{"compound": "TaNiBiSrO6", "space_group": "R3, rhombohedral", "method": "DFT-HSE06", "formation energy [eV atom⁻¹]": -2.26}